[r2SCAN] Y2CeLi3S6 [C2/m]: net magnetic moment μ = 0.08 μB per atom